Computed values

r2SCAN+rVV10 with HSE06 band edges run on Cd₃BeSe₄ (P-43m), missing Cd atom (remark: further charges may be stable) finished: (0/2+) defect level above the top of the valence band = 0.36 eV, (0/2+) defect level below the bottom of the conduction band = 1.76 eV, (2-/-) defect level above the top of the valence band = 1.12 eV, (2-/-) defect level below the bottom of the conduction band = 1.00 eV
r2SCAN with HSE06 band edges run on ScNbO₄ (Pnc2), F dopant on an O site, 4c (0.19, 0.21, 0.29) (remark: further charges may be stable) finished: (0/+) defect level above the top of the valence band = 4.08 eV, (0/+) defect level below the bottom of the conduction band = 0.84 eV
DD-RSH-CAM run on Ca₃(PO₄)₂ (R-3m), native O interstitial finished: (0/+) defect level above the top of the valence band = 2.50 eV, (0/+) defect level below the bottom of the conduction band = 7.05 eV, (2-/0) defect level above the top of the valence band = 4.73 eV, (2-/0) defect level below the bottom of the conduction band = 4.81 eV
DD-RSH-CAM run on hexagonal YInO₃ (P6₃cm), In-on-Y antisite, 4b position, fractional coordinates 1/3, 2/3, 0.04 finished: (0/2+) defect level above the top of the valence band = 1.41 eV, (0/2+) defect level below the bottom of the conduction band = 3.36 eV
r2SCAN run on zinc-blende BAs, vacancy–Be defect pair (V_B–Be_B) (remark: at or just beyond a band edge in HSE06) finished: (0/+) defect level above the top of the valence band = -0.13 eV
DD-RSH-CAM run on gamma-BiB₃O₆, Si dopant on a B site, 4e (0.32, 0.66, 0.79) finished: (0/+) defect level above the top of the valence band = 5.15 eV, (0/+) defect level below the bottom of the conduction band = 0.91 eV, (-/0) defect level above the top of the valence band = 5.34 eV, (-/0) defect level below the bottom of the conduction band = 0.71 eV
r2SCAN with HSE06 band edges run on cubic ZrOS, Cl dopant on an O site finished: (0/+) defect level above the top of the valence band = 3.29 eV, (0/+) defect level below the bottom of the conduction band = 0.25 eV
r2SCAN with HSE06 band edges run on CaAgP (P-62m), Sr dopant on an Ag site finished: (0/+) defect level above the top of the valence band = 0.15 eV, (0/+) defect level below the bottom of the conduction band = 0.01 eV
r2SCAN run on baddeleyite-type HfO₂, H–S defect pair (Hᵢ–S_O) (remark: S_O–H_i(+5) may not be converged; a level of S_O–H_i may be missing) finished: (3+/5+) defect level above the top of the valence band = 0.43 eV
r2SCAN with HSE06 band edges run on β-Mg₂P₂O₇ (C2/m), native Mg interstitial (remark: further charges may be stable) finished: (0/2+) defect level above the top of the valence band = 4.94 eV, (0/2+) defect level below the bottom of the conduction band = 2.56 eV
r2SCAN with HSE06 band edges run on A-type La₂O₃, Mg dopant on a La site (remark: further charges may be stable) finished: (-/+) defect level above the top of the valence band = 1.20 eV, (-/+) defect level below the bottom of the conduction band = 4.09 eV
r2SCAN with HSE06 band edges run on Cu₆Zn₃As₄S₁₂ (R3), Zn-on-Cu antisite, Wyck. 9b, frac. coords. 0.04 0.59 0 (remark: further charges may be stable) finished: (-/+) defect level above the top of the valence band = 0.98 eV, (-/+) defect level below the bottom of the conduction band = 0.66 eV
r2SCAN with HSE06 band edges run on CuAlTeS (Cc), missing S atom finished: (0/2+) defect level above the top of the valence band = 0.13 eV, (0/2+) defect level below the bottom of the conduction band = 2.35 eV, (-/0) defect level above the top of the valence band = 1.42 eV, (-/0) defect level below the bottom of the conduction band = 1.07 eV, (2-/-) defect level above the top of the valence band = 1.98 eV, (2-/-) defect level below the bottom of the conduction band = 0.50 eV
r2SCAN+rVV10 with HSE06 band edges run on SrZn₂Sb₂ (P-3m1), C dopant on a Sb site finished: (-/0) defect level above the top of the valence band = 0.01 eV, (-/0) defect level below the bottom of the conduction band = 0.36 eV
r2SCAN with HSE06 band edges run on CaGeO3 (P-1), Cl on O's site, site 2i at 0.09 0.1 0.1 finished: (-/+) defect level above the top of the valence band = 3.58 eV, (-/+) defect level below the bottom of the conduction band = 1.64 eV
r2SCAN with HSE06 band edges run on Zr₅Ti₇O₂₄ (Pc), missing O atom, Wyck. 2a, frac. coords. 0.06 0.34 0.33 (remark: further charges may be stable) finished: (+/2+) defect level above the top of the valence band = 3.61 eV, (+/2+) defect level below the bottom of the conduction band = 1.23 eV, (0/+) defect level above the top of the valence band = 3.75 eV, (0/+) defect level below the bottom of the conduction band = 1.08 eV
r2SCAN with HSE06 band edges run on SrCuScSe₂S (Cmcm), Li dopant on a Sr site finished: (-/0) defect level above the top of the valence band = 0.02 eV, (-/0) defect level below the bottom of the conduction band = 1.59 eV
r2SCAN+rVV10 with HSE06 band edges run on ordered Hg₀.₇₅Cd₀.₂₅S (Pmn2₁), S-on-Cd antisite (remark: further charges may be stable) finished: (+/2+) defect level above the top of the valence band = 0.33 eV, (+/2+) defect level below the bottom of the conduction band = 0.56 eV, (0/+) defect level above the top of the valence band = 0.60 eV, (0/+) defect level below the bottom of the conduction band = 0.29 eV
r2SCAN+rVV10 with HSE06 band edges run on ordered W₀.₅Mo₀.₅S₂ (Amm2), native Mo interstitial finished: (+/2+) defect level above the top of the valence band = 0.27 eV, (+/2+) defect level below the bottom of the conduction band = 1.26 eV, (0/+) defect level above the top of the valence band = 0.95 eV, (0/+) defect level below the bottom of the conduction band = 0.58 eV, (-/0) defect level above the top of the valence band = 1.27 eV, (-/0) defect level below the bottom of the conduction band = 0.26 eV
HSE06 run on ZrAuIn (F-43m), Ge dopant on an In site finished: (0/+) defect level above the top of the valence band = 0.68 eV, (0/+) defect level below the bottom of the conduction band = 0.00 eV
HSE06 run on ErPO4 (I41/amd), interstitial O (remark: 4f levels left out) finished: (0/+) defect level above the top of the valence band = 0.96 eV, (0/+) defect level below the bottom of the conduction band = 7.13 eV, (-/0) defect level above the top of the valence band = 3.92 eV, (-/0) defect level below the bottom of the conduction band = 4.16 eV, (2-/-) defect level above the top of the valence band = 4.43 eV, (2-/-) defect level below the bottom of the conduction band = 3.65 eV
r2SCAN run on wurtzite GaN (P63mc), Li on Ga's site next to Li on Ga's site (remark: the host may rearrange around Li_Ga–Li_Ga(-1)) finished: (3-/-) defect level above the top of the valence band = 0.89 eV
r2SCAN with HSE06 band edges run on Ba₂BiSbO₆ (R-3), missing Bi atom (remark: further charges may be stable) finished: (3-/-) defect level above the top of the valence band = 0.57 eV, (3-/-) defect level below the bottom of the conduction band = 2.29 eV
HSE06 run on argutite (GeO₂), Ga dopant on a Ge site finished: (-/0) defect level above the top of the valence band = 0.23 eV, (-/0) defect level below the bottom of the conduction band = 3.51 eV
PBE0 run on monoclinic ZrO₂, La–F defect pair (La_Zr–F_O) (remark: the host may rearrange around F_O–La_Zr(+2)) finished: (+/2+) defect level above the top of the valence band = 0.68 eV
HSE06 run on alpha-quartz SiO₂, vacancy–C defect pair (V_Si–C_Si) (remark: C_Si–v_Si(-2) has rearranged away from the named sites; the host may rearrange around C_Si–v_Si(-2); C_Si–v_Si(-2) may not be converged; C_Si–v_Si(-3) may not be converged; C_Si–v_Si can rearrange into a lower defect) finished: (3-/2-) defect level above the top of the valence band = 5.57 eV, (3-/2-) defect level below the bottom of the conduction band = 2.22 eV
r2SCAN+rVV10 with HSE06 band edges run on Ba₃Al₃As₅ (R-3c), missing Ba atom, 12c (0, 0, 0.1) finished: (-/0) defect level above the top of the valence band = 0.07 eV, (-/0) defect level below the bottom of the conduction band = 1.88 eV, (2-/-) defect level above the top of the valence band = 0.31 eV, (2-/-) defect level below the bottom of the conduction band = 1.64 eV
r2SCAN with HSE06 band edges run on La₄Bi₂O₉ (P1), native Bi interstitial (remark: further charges may be stable) finished: (+/3+) defect level above the top of the valence band = 1.35 eV, (+/3+) defect level below the bottom of the conduction band = 2.25 eV, (-/+) defect level above the top of the valence band = 2.24 eV, (-/+) defect level below the bottom of the conduction band = 1.37 eV
HSE06 run on Ba₂HfO₄ (I4/mmm), Ba-on-Hf antisite finished: (2-/0) defect level above the top of the valence band = 1.73 eV, (2-/0) defect level below the bottom of the conduction band = 3.13 eV
HSE06 run on NaBr·2H₂O (P2₁/c), missing O atom, 4e (0.21, 0.69, 0.83) (remark: further charges may be stable) finished: (0/2+) defect level above the top of the valence band = 1.18 eV, (0/2+) defect level below the bottom of the conduction band = 4.56 eV
r2SCAN+rVV10 with HSE06 band edges run on LiTlHPO₃ (C2), C dopant on an O site, 4c (0.14, 0.19, 0.27) finished: (-/0) defect level above the top of the valence band = 2.28 eV, (-/0) defect level below the bottom of the conduction band = 2.86 eV, (2-/-) defect level above the top of the valence band = 3.35 eV, (2-/-) defect level below the bottom of the conduction band = 1.79 eV
r2SCAN with HSE06 band edges run on Ca₄MgSi₂N₆ (Fddd), C dopant on a N site, 16f site at (0.12, 0.49, 0.12) (remark: further charges may be stable) finished: (-/0) defect level above the top of the valence band = 1.30 eV, (-/0) defect level below the bottom of the conduction band = 2.35 eV